Calculations on orthorhombic YReB4 in Cmmm with r2SCAN yield a formation energy of -0.6 eV/atom.

Calculations on TiTcRuSb in P4/nmm (element: Sb) with PBEsol, harmonic yield a Sb RMS thermal displacement per Cartesian direction at 298 K from PBEsol of 0.056 Å.

Calculations on monoclinic PdP4 in C2/m with r2SCAN yield a total magnetic moment per atom of 0.0 μB per atom.

With r2SCAN+rVV10, from the optical spectrum, we obtain for hexagonal SrAgPb in P6_3/mmc (wavelength: 633, thickness: 10) a Drude plasma frequency of 4.37 eV.